Relaxed structures from a DFT study of interstitial H near the interface of Al2O3 on Si(001)

They can include metastable forms and reference structures, such as a clean host or a free molecule. Learned potentials proposed many of the starting structures, and made any amorphous part.

A periodic cell (Al54H5O93Si104, charge -1), relaxed in r2SCAN:
256
Lattice="10.8885 0 0 0 10.8885 0 0.0498 0.3116 31.9149" pbc="T T T"
O 4.065 7.098 0.08
Si 8.372 2.573 0.549
Si 0.256 5.297 0.511
Si 5.128 5.922 0.522
Si 6.019 10.432 0.493
Si 7.757 8.768 0.614
Si 10.706 0.425 0.681
Si 2.586 3.202 0.655
Si 3.066 8.257 0.684
Si 6.885 1.331 1.843
Si 1.41 6.963 1.782
Si 6.837 6.97 1.812
Si 1.46 1.553 1.919
Si 9.595 4.154 1.858
Si 9.515 9.683 1.871
Si 4.126 4.341 1.961
Si 4.331 9.673 1.985
Si 5.54 2.845 3.133
Si 8.241 5.59 3.138
Si 2.87 0.163 3.207
Si 0.068 8.312 3.154
Si 8.241 0.131 3.334
Si 0.044 2.85 3.3
Si 2.737 5.662 3.289
Si 5.576 8.263 3.348
Si 6.893 4.217 4.519
Si 9.597 6.953 4.539
Si 1.455 9.675 4.526
Si 4.189 1.54 4.573
Si 1.421 4.244 4.618
Si 9.608 1.492 4.661
Si 4.145 6.954 4.651
Si 6.92 9.633 4.68
Si 0.116 0.123 5.946
Si 5.538 0.161 5.947
Si 2.812 2.878 5.944
Si 8.236 2.887 5.948
Si 0.064 5.611 5.944
Si 5.535 5.56 5.929
Si 2.795 8.341 5.953
Si 8.29 8.28 5.989
Si 1.464 1.497 7.309
Si 6.896 1.512 7.321
Si 4.181 4.223 7.304
Si 9.608 4.237 7.305
Si 6.898 6.918 7.313
Si 1.448 6.962 7.307
Si 4.175 9.691 7.301
Si 9.656 9.66 7.319
Si 5.54 8.316 8.649
Si 2.832 0.145 8.669
Si 8.285 0.143 8.66
Si 0.084 2.864 8.655
Si 5.532 2.875 8.67
Si 2.827 5.594 8.655
Si 8.267 5.579 8.68
Si 0.115 8.317 8.683
Si 4.179 1.513 10.022
Si 9.626 1.504 10.049
Si 1.456 4.227 10.005
Si 6.914 4.213 10.029
Si 4.197 6.951 10.023
Si 9.631 6.961 10.019
Si 1.486 9.668 10.034
Si 6.926 9.662 10.014
Si 5.593 0.184 11.344
Si 0.132 0.138 11.381
Si 8.232 2.843 11.416
Si 2.806 2.866 11.367
Si 0.104 5.602 11.36
Si 5.597 5.613 11.367
Si 2.827 8.289 11.396
Si 8.289 8.305 11.393
Si 4.238 4.212 12.646
Si 4.242 9.693 12.646
Si 9.6 4.27 12.702
Si 9.666 9.666 12.736
Si 1.452 1.515 12.763
Si 6.89 1.484 12.837
Si 1.456 6.917 12.769
Si 6.971 6.929 12.788
Si 2.903 5.518 13.998
Si 5.605 8.379 14.02
Si 2.899 11.011 14.025
Si 10.898 2.912 14.059
Si 0.064 8.271 14.12
Si 5.484 2.87 14.151
Si 8.313 5.545 14.217
Si 8.303 11.008 14.159
Si 4.229 6.988 15.264
Si 1.498 9.672 15.342
Si 1.532 4.152 15.359
Si 4.13 1.488 15.518
Si 9.52 1.625 15.519
Si 7.004 9.573 15.504
Si 6.88 4.158 15.555
Si 9.675 6.921 15.644
Si 6.284 0.8 16.089
Si 0.497 0.58 16.407
Si 2.195 2.244 16.613
Si 5.769 5.907 16.638
Si 2.738 8.157 16.616
Si 0.597 5.798 16.703
Si 8.066 8.071 17.006
Si 7.986 2.683 17.092
O 1.651 7.005 17.135
O 6.909 6.923 17.307
O 6.973 1.33 17.602
H 0.151 0.271 17.829
H 4.981 5.372 17.768
O 3.584 8.754 17.853
O 0.429 5.065 18.165
O 2.139 2.345 18.288
O 8.562 8.766 18.372
H 4.719 10.879 18.372
O 8.315 3.31 18.533
O 4.966 0.571 19.107
Al 1.535 0.858 19.318
Al 0.93 3.634 19.252
O 1.475 10.026 19.316
Al 6.848 0.844 19.429
Al 3.671 8.245 19.5
O 5.365 7.586 19.643
O 8.662 0.595 19.68
O 0.244 2.043 19.709
O 2.359 4.649 19.707
Al 1.067 6.056 19.741
O 5.294 4.697 19.866
O 7.856 5.56 19.909
Al 8.592 9.62 19.927
O 2.179 7.461 20.024
Al 6.193 6.115 20.067
O 10.629 7.239 20.103
Al 7.646 3.722 20.187
O 6.832 10.074 20.265
O 6.557 2.286 20.389
Al 0.8 8.786 20.371
O 0.038 4.739 20.502
Al 3.805 4.413 20.625
O 2.676 1.018 20.692
Al 9.75 1.551 20.675
Al 9.108 6.545 20.731
Al 4.221 11.071 20.685
O 4.192 9.344 20.807
O 10.122 9.65 20.827
Al 5.967 8.685 20.994
O 8.066 8.062 21.104
O 9.049 3.098 21.259
O 4.036 3.011 21.683
O 6.082 6.61 21.823
O 5.191 0.713 22.046
O 10.538 0.926 22.12
Al 2.585 2.043 22.105
Al 5.794 2.495 22.104
O 6.881 4.041 22.106
O 3.384 5.52 22.05
Al 10.466 4.352 22.163
O 1.33 9.228 22.152
O 1.377 3.322 22.263
O 9.051 5.642 22.294
Al 10.578 10.024 22.539
Al 4.639 6.466 22.795
O 6.169 9.134 22.769
Al 8.167 8.417 22.884
O 7.334 1.661 22.99
Al 8.286 3.116 23.029
Al 2.128 4.727 23.012
Al 6.639 10.928 22.974
Al 7.203 5.558 23.119
O 0.674 5.666 23.056
O 9.953 8.317 23.221
O 3.943 7.935 23.347
O 8.306 10.189 23.277
O 2.016 1.075 23.439
Al 2.398 8.767 23.429
O 10.03 3.142 23.564
Al 0.237 1.696 23.702
O 5.247 2.726 24.003
O 5.446 5.56 24.036
Al 10.857 7.006 23.978
O 7.616 7.141 23.982
Al 4.951 9.187 24.297
O 10.659 10.82 24.314
O 2.916 4.074 24.428
O 7.899 4.34 24.362
O 1.429 7.864 24.616
O 3.196 9.864 24.622
O 5.748 10.813 24.59
Al 4.685 4.193 24.724
Al 9.044 10.452 24.875
Al 2.147 0.46 25.141
Al 5.056 1.419 25.121
O 10.216 6.158 25.385
O 0.958 2.008 25.486
Al 8.833 5.064 25.619
Al 7.343 7.663 25.659
O 5.662 8.285 25.683
O 3.427 1.592 25.756
O 8.493 9.025 25.753
Al 2.252 3.163 25.906
O 8.518 0.597 26.222
Al 1.925 8.396 26.261
O 1.433 10.183 26.446
O 4.427 4.336 26.504
O 1.809 4.931 26.536
O 7.687 6.104 26.478
O 5.847 2.025 26.595
O 9.834 4.23 26.845
O 3.415 7.438 26.796
Al 0.241 5.722 26.938
Al 3.341 5.698 27.096
Al 7.319 1.369 27.205
O 0.737 7.497 27.228
Al 8.182 9.741 27.411
Al 5.147 8.11 27.452
Al 4.675 2.857 27.691
Al 0.377 10.866 27.726
O 2.683 2.914 27.788
O 7.197 8.29 27.751
Al 9.644 2.971 28.016
O 9.91 9.719 27.978
O 7.933 2.644 28.201
Al 7.575 6.587 28.203
O 7.01 10.887 28.244
O 5.603 6.527 28.27
O 10.571 1.504 28.363
O 4.632 9.423 28.411
Al 10.595 8.128 28.527
O 9.391 6.887 28.576
O 0.489 5.213 28.705
O 4.384 1.346 28.788
O 3.273 5.281 28.885
O 1.763 10.93 28.92
Al 2.658 1.536 28.969
O 5.559 3.764 28.968
Al 1.871 4.189 28.975
Al 5.412 10.753 29.14
O 7.924 5.211 29.311
Al 4.967 5.388 29.431
Al 7.241 3.628 29.548
Al 9.777 5.397 29.638
O 9.883 3.507 29.703
O 1.606 2.662 29.943
O 0.548 8.56 29.916
Al 10.806 2.047 30.196
Al 1.395 9.928 30.369
O 5.696 10.935 30.847
O 0.381 0.4 31.03
O 5.54 5.54 31.029
H 8.223 8.715 31.139
O 7.524 3.147 31.164
O 10.283 6.015 31.173
H 3.462 2.913 31.485
O 2.65 9.615 31.462
O 9.781 1.964 31.878
O 1.533 4.58 31.898

A periodic cell (Al54H5O93Si104, net moment 1 μB), relaxed in r2SCAN:
256
Lattice="10.8885 0 0 0 10.8885 0 0.0498 0.3116 31.9149" pbc="T T T"
O 4.069 7.099 0.082
Si 8.375 2.572 0.548
Si 0.261 5.298 0.505
Si 5.132 5.922 0.521
Si 6.024 10.432 0.489
Si 2.591 3.203 0.649
Si 7.762 8.768 0.61
Si 10.708 0.424 0.68
Si 3.069 8.259 0.68
Si 6.888 1.331 1.84
Si 1.414 6.963 1.777
Si 6.843 6.971 1.808
Si 1.464 1.554 1.913
Si 9.601 4.154 1.853
Si 9.516 9.683 1.871
Si 4.13 4.34 1.958
Si 4.336 9.673 1.98
Si 5.544 2.844 3.128
Si 8.246 5.59 3.13
Si 0.072 8.312 3.148
Si 2.874 0.164 3.199
Si 8.243 0.132 3.331
Si 0.049 2.85 3.294
Si 2.741 5.663 3.283
Si 5.58 8.263 3.342
Si 6.899 4.216 4.512
Si 9.601 6.952 4.531
Si 1.46 9.675 4.517
Si 4.193 1.538 4.566
Si 1.425 4.244 4.611
Si 4.15 6.953 4.643
Si 9.613 1.494 4.655
Si 6.923 9.633 4.675
Si 0.121 0.123 5.935
Si 5.539 0.159 5.942
Si 2.817 2.877 5.934
Si 8.242 2.889 5.943
Si 0.069 5.611 5.935
Si 5.541 5.559 5.918
Si 2.799 8.341 5.943
Si 8.294 8.28 5.979
Si 1.469 1.496 7.297
Si 6.901 1.511 7.31
Si 4.187 4.221 7.291
Si 9.615 4.242 7.298
Si 6.903 6.918 7.3
Si 1.453 6.961 7.297
Si 4.176 9.687 7.295
Si 9.662 9.659 7.306
Si 8.292 0.141 8.646
Si 0.094 2.864 8.643
Si 2.834 5.59 8.64
Si 5.545 8.31 8.638
Si 2.832 0.144 8.66
Si 5.537 2.874 8.656
Si 8.273 5.586 8.67
Si 0.118 8.317 8.67
Si 4.183 1.511 10.007
Si 9.635 1.502 10.031
Si 1.465 4.227 9.994
Si 6.921 4.214 10.011
Si 4.202 6.942 10.01
Si 9.64 6.966 10.013
Si 1.487 9.664 10.025
Si 6.933 9.659 9.998
Si 5.593 0.174 11.322
Si 0.115 5.603 11.347
Si 0.134 0.141 11.375
Si 2.809 2.857 11.359
Si 8.254 2.857 11.393
Si 5.606 5.603 11.359
Si 2.831 8.281 11.375
Si 8.288 8.307 11.39
Si 4.234 4.209 12.64
Si 4.247 9.681 12.621
Si 9.617 4.273 12.692
Si 9.667 9.671 12.734
Si 1.452 1.515 12.764
Si 6.904 1.491 12.781
Si 1.465 6.918 12.757
Si 6.979 6.918 12.781
Si 2.91 5.521 14.006
Si 5.601 8.369 13.998
Si 2.9 10.986 13.999
Si 8.334 0.16 14.114
Si 0.023 2.927 14.062
Si 5.511 2.888 14.101
Si 0.073 8.271 14.12
Si 8.336 5.543 14.206
Si 4.238 6.986 15.267
Si 1.512 9.663 15.34
Si 4.163 1.48 15.45
Si 1.554 4.145 15.364
Si 7.041 9.591 15.424
Si 9.553 1.632 15.527
Si 6.886 4.167 15.535
Si 9.692 6.918 15.635
Si 0.525 0.576 16.406
Si 5.837 0.304 16.533
Si 2.239 2.235 16.628
Si 5.782 5.912 16.64
Si 2.74 8.145 16.625
Si 0.601 5.782 16.709
Si 8.087 8.098 16.975
Si 7.929 2.639 17.078
O 1.65 6.993 17.124
O 6.926 6.952 17.245
O 6.894 1.285 17.507
H 0.185 0.266 17.824
H 5.023 5.375 17.787
O 3.58 8.735 17.861
O 0.423 5.048 18.161
O 2.166 2.324 18.295
O 8.564 8.799 18.338
O 8.229 3.271 18.51
H 4.711 10.867 18.483
O 4.941 0.622 19.182
Al 0.928 3.64 19.276
O 1.48 10.03 19.311
Al 1.546 0.859 19.35
Al 6.838 0.852 19.462
Al 3.677 8.241 19.514
O 5.373 7.586 19.637
O 8.651 0.61 19.658
O 0.241 2.044 19.697
O 2.359 4.655 19.703
Al 1.066 6.064 19.753
O 5.29 4.699 19.867
O 7.852 5.56 19.897
Al 8.589 9.625 19.915
O 2.177 7.466 20.026
Al 6.189 6.116 20.085
O 10.623 7.248 20.091
Al 7.622 3.727 20.203
O 6.829 10.071 20.242
O 6.548 2.29 20.409
Al 0.798 8.795 20.375
O 10.916 4.752 20.498
Al 3.802 4.416 20.636
O 2.658 1.014 20.737
Al 9.745 1.552 20.675
Al 9.107 6.543 20.731
O 4.199 9.344 20.814
O 10.118 9.667 20.815
Al 4.205 11.074 20.752
Al 5.978 8.682 21
O 8.065 8.068 21.095
O 9.042 3.1 21.244
O 4.037 3.013 21.689
O 6.079 6.626 21.827
O 5.194 0.715 22.086
O 10.531 0.932 22.121
Al 2.575 2.07 22.128
Al 5.79 2.5 22.133
O 6.879 4.051 22.106
O 3.387 5.533 22.05
O 1.326 9.238 22.149
O 1.383 3.362 22.236
Al 10.478 4.365 22.17
O 9.048 5.641 22.289
Al 10.567 10.029 22.541
Al 4.639 6.477 22.807
O 6.18 9.143 22.771
Al 8.162 8.422 22.886
O 7.341 1.67 22.998
Al 8.294 3.125 23.027
Al 2.129 4.75 23.02
Al 6.649 10.936 23.003
Al 7.204 5.562 23.133
O 0.674 5.687 23.054
O 9.951 8.319 23.21
O 8.316 10.196 23.277
O 3.941 7.946 23.35
Al 2.395 8.781 23.432
O 2 1.102 23.453
O 10.039 3.149 23.554
Al 0.222 1.689 23.724
O 5.249 2.73 24.011
O 5.447 5.559 24.037
Al 10.856 7.02 23.988
O 7.616 7.146 23.985
Al 4.95 9.196 24.306
O 10.655 10.82 24.316
O 2.913 4.072 24.426
O 7.907 4.343 24.361
O 1.427 7.881 24.621
O 3.201 9.891 24.604
O 5.761 10.815 24.611
Al 4.681 4.197 24.733
Al 9.043 10.456 24.884
Al 5.056 1.422 25.133
Al 2.148 0.469 25.151
O 10.215 6.162 25.387
O 0.948 2.009 25.504
Al 8.832 5.068 25.625
Al 7.34 7.666 25.668
O 5.656 8.284 25.683
O 3.425 1.602 25.762
O 8.491 9.029 25.753
Al 2.244 3.17 25.917
O 8.52 0.606 26.223
Al 1.918 8.395 26.274
O 1.436 10.184 26.447
O 4.42 4.34 26.509
O 1.806 4.938 26.53
O 7.682 6.102 26.48
O 5.846 2.032 26.602
O 9.834 4.232 26.848
O 3.41 7.441 26.799
Al 0.238 5.722 26.944
Al 3.334 5.701 27.104
Al 7.319 1.372 27.209
O 0.731 7.496 27.234
Al 8.181 9.741 27.415
Al 5.143 8.11 27.455
Al 4.671 2.86 27.697
O 7.195 8.288 27.745
Al 0.376 10.868 27.727
O 2.677 2.921 27.796
Al 9.645 2.973 28.019
O 9.909 9.719 27.979
O 7.934 2.646 28.206
Al 7.572 6.585 28.206
O 7.009 10.887 28.243
O 5.601 6.529 28.273
O 10.57 1.504 28.367
O 4.63 9.425 28.411
Al 10.591 8.129 28.534
O 9.387 6.886 28.578
O 0.489 5.212 28.709
O 4.381 1.348 28.79
O 3.269 5.284 28.893
O 1.762 10.93 28.92
Al 2.655 1.536 28.971
O 5.556 3.766 28.973
Al 1.869 4.19 28.995
Al 5.41 10.755 29.138
O 7.922 5.211 29.314
Al 4.965 5.39 29.433
Al 7.238 3.628 29.551
Al 9.774 5.397 29.64
O 9.883 3.507 29.707
O 0.546 8.558 29.922
O 1.606 2.658 29.955
Al 10.805 2.045 30.196
Al 1.395 9.926 30.368
O 5.698 10.937 30.846
O 0.38 0.397 31.031
O 5.543 5.539 31.031
H 8.232 8.715 31.137
O 7.523 3.148 31.167
O 10.282 6.017 31.175
H 3.471 2.914 31.482
O 2.651 9.618 31.463
O 9.783 1.962 31.882
O 1.541 4.584 31.892

A periodic cell (Al54H5O93Si104, charge +1), relaxed in r2SCAN:
256
Lattice="10.8885 0 0 0 10.8885 0 0.0498 0.3116 31.9149" pbc="T T T"
O 4.05 7.091 0.092
Si 0.251 5.297 0.506
Si 5.12 5.92 0.527
Si 6.01 10.429 0.488
Si 8.372 2.571 0.553
Si 7.744 8.765 0.626
Si 10.697 0.422 0.689
Si 2.576 3.201 0.668
Si 3.055 8.253 0.694
Si 6.868 1.334 1.84
Si 1.393 6.964 1.788
Si 6.819 6.975 1.827
Si 1.444 1.556 1.931
Si 9.583 4.162 1.858
Si 9.494 9.688 1.886
Si 4.111 4.345 1.972
Si 4.317 9.679 1.986
Si 5.521 2.843 3.142
Si 8.223 5.591 3.144
Si 2.852 0.164 3.215
Si 0.045 8.311 3.163
Si 8.211 0.136 3.344
Si 0.023 2.856 3.306
Si 2.715 5.665 3.297
Si 5.552 8.271 3.358
Si 6.87 4.221 4.526
Si 1.429 9.68 4.533
Si 4.164 1.542 4.587
Si 1.393 4.251 4.628
Si 9.57 6.957 4.55
Si 9.579 1.504 4.667
Si 4.116 6.963 4.658
Si 6.886 9.643 4.698
Si 0.084 0.131 5.949
Si 5.506 5.567 5.931
Si 5.499 0.164 5.976
Si 2.781 2.882 5.952
Si 8.207 2.896 5.962
Si 0.033 5.617 5.959
Si 2.761 8.345 5.964
Si 8.257 8.286 5.999
Si 1.425 1.506 7.316
Si 6.864 1.526 7.336
Si 4.147 4.234 7.307
Si 9.573 4.25 7.325
Si 6.858 6.926 7.321
Si 1.411 6.973 7.322
Si 4.123 9.691 7.33
Si 9.62 9.673 7.324
Si 2.768 0.149 8.694
Si 8.251 0.152 8.671
Si 0.049 2.869 8.67
Si 5.493 2.891 8.678
Si 2.794 5.602 8.661
Si 8.222 5.594 8.696
Si 0.07 8.332 8.693
Si 5.497 8.313 8.669
Si 4.138 1.518 10.017
Si 1.423 4.238 10.011
Si 6.862 4.234 10.05
Si 9.582 6.987 10.031
Si 6.882 9.675 10.02
Si 9.586 1.512 10.068
Si 4.148 6.951 10.05
Si 1.408 9.684 10.075
Si 5.538 0.186 11.347
Si 0.063 5.622 11.347
Si 2.766 2.855 11.368
Si 8.189 2.86 11.421
Si 5.551 5.621 11.419
Si 2.774 8.306 11.405
Si 8.229 8.328 11.417
Si 0.044 0.148 11.457
Si 4.186 4.184 12.674
Si 9.559 4.295 12.679
Si 4.192 9.705 12.657
Si 1.423 1.526 12.79
Si 6.847 1.486 12.825
Si 1.39 6.946 12.765
Si 6.916 6.977 12.832
Si 9.535 9.689 12.833
Si 10.858 2.946 14.03
Si 2.833 5.522 13.975
Si 5.541 8.441 14.079
Si 2.872 11.008 14.057
Si 5.47 2.87 14.156
Si 8.298 5.582 14.194
Si 10.889 8.293 14.156
Si 8.162 0.142 14.265
Si 4.152 6.987 15.22
Si 1.45 4.207 15.332
Si 1.459 9.68 15.366
Si 9.53 1.645 15.495
Si 6.89 4.181 15.515
Si 4.11 1.502 15.56
Si 9.593 6.958 15.664
Si 6.761 9.692 15.716
Si 0.492 0.615 16.413
Si 5.729 5.911 16.542
Si 2.162 2.32 16.567
Si 2.69 8.137 16.608
Si 0.522 5.826 16.709
Si 8.029 2.717 17.032
Si 7.952 8.092 17.016
Si 5.604 0.47 17.091
O 1.589 7.019 17.168
O 6.81 6.897 17.332
O 6.994 1.408 17.513
H 4.805 5.306 17.564
O 3.624 8.7 17.792
H 0.171 0.358 17.85
O 2.162 2.422 18.235
O 0.416 5.058 18.152
O 8.509 8.747 18.375
O 8.423 3.326 18.46
O 5.191 0.452 18.739
H 5.019 4.878 18.8
Al 0.974 3.675 19.245
Al 1.607 0.905 19.265
O 1.535 10.073 19.302
Al 7.038 0.917 19.4
Al 3.698 8.32 19.465
O 8.793 0.609 19.605
O 2.42 4.723 19.63
O 0.334 2.075 19.713
Al 1.116 6.116 19.678
O 5.408 7.643 19.706
O 5.215 4.892 19.771
O 7.923 5.553 19.863
Al 8.651 9.6 19.916
O 10.681 7.287 20.034
O 2.238 7.506 20.013
Al 7.838 3.724 20.147
Al 6.344 6.246 20.136
O 6.616 2.385 20.254
O 6.933 10.174 20.279
Al 4.394 0.32 20.404
Al 0.86 8.828 20.361
O 2.852 1.145 20.53
O 0.096 4.806 20.486
Al 9.865 1.524 20.665
Al 3.742 4.492 20.703
Al 9.209 6.536 20.709
O 4.239 9.506 20.664
O 10.165 9.66 20.812
Al 5.941 8.861 20.941
O 8.106 8.032 21.054
O 9.157 3.078 21.211
O 4.155 3.074 21.629
O 5.3 0.764 21.866
O 6.139 6.492 21.859
Al 2.7 2.054 22.048
O 6.974 4.039 22.043
O 10.619 0.906 22.106
Al 5.89 2.524 22.062
O 1.533 3.389 22.14
O 3.421 5.575 22.087
O 1.373 9.238 22.133
Al 10.567 4.379 22.153
O 9.117 5.625 22.255
Al 10.611 10.006 22.54
O 6.199 9.146 22.696
Al 4.709 6.481 22.849
Al 8.204 8.397 22.849
O 7.422 1.667 22.89
Al 6.699 10.944 22.892
Al 8.388 3.114 22.989
Al 2.18 4.744 23.055
Al 7.26 5.535 23.119
O 0.724 5.668 23.075
O 9.995 8.293 23.181
O 8.352 10.176 23.231
O 3.997 7.975 23.285
O 2.088 1.103 23.381
Al 2.439 8.785 23.417
O 10.144 3.137 23.501
Al 0.302 1.66 23.7
O 5.323 2.721 23.96
Al 10.902 7.014 23.996
O 7.649 7.136 23.954
O 5.499 5.541 24.068
O 7.986 4.316 24.322
Al 4.99 9.218 24.267
O 10.692 10.804 24.293
O 2.976 4.043 24.42
O 5.793 10.842 24.489
O 1.478 7.88 24.606
O 3.252 9.894 24.577
Al 4.739 4.164 24.737
Al 9.069 10.451 24.852
Al 2.219 0.469 25.121
Al 5.117 1.425 25.1
O 1.021 1.988 25.447
O 10.247 6.159 25.385
Al 8.875 5.05 25.616
Al 7.372 7.656 25.646
O 5.692 8.299 25.636
O 3.489 1.6 25.731
O 8.523 9.022 25.713
Al 2.296 3.159 25.917
O 8.537 0.605 26.178
Al 1.962 8.388 26.271
O 7.7 6.076 26.441
O 1.491 10.185 26.426
O 4.451 4.309 26.504
O 1.842 4.93 26.5
O 5.891 2.02 26.579
O 9.874 4.207 26.826
O 3.455 7.422 26.769
Al 0.277 5.71 26.942
Al 3.369 5.683 27.097
Al 7.359 1.358 27.201
O 0.778 7.486 27.224
Al 5.176 8.094 27.421
Al 8.214 9.723 27.384
Al 4.708 2.837 27.692
O 7.228 8.26 27.686
Al 0.417 10.851 27.716
O 2.698 2.899 27.785
O 9.942 9.703 27.934
Al 9.679 2.959 28.012
O 7.967 2.632 28.195
O 5.629 6.512 28.248
Al 7.598 6.558 28.173
O 7.046 10.864 28.222
O 10.605 1.49 28.347
O 4.669 9.414 28.372
O 9.423 6.856 28.526
Al 10.615 8.114 28.512
O 0.524 5.192 28.697
O 4.41 1.328 28.767
O 3.299 5.266 28.88
O 1.785 10.91 28.923
Al 2.682 1.516 28.971
O 5.586 3.754 28.964
Al 1.9 4.172 29.008
Al 5.441 10.734 29.126
O 7.948 5.198 29.293
Al 4.995 5.381 29.428
Al 7.267 3.615 29.543
Al 9.801 5.384 29.627
O 9.911 3.495 29.696
O 0.54 8.557 29.91
O 1.633 2.638 29.952
Al 10.825 2.034 30.201
Al 1.39 9.918 30.377
O 5.705 10.918 30.835
O 0.378 0.392 31.037
O 5.546 5.548 31.032
O 7.536 3.144 31.16
O 10.29 6.014 31.159
H 8.216 8.705 31.154
H 3.462 2.905 31.508
O 2.645 9.607 31.467
O 9.783 1.964 31.884
O 1.527 4.574 31.894
